Calculated properties

1. V4Ni [Fmmm]: SOGGA density of states within about 0.2 eV of the Fermi level 1.387 states/eV per atom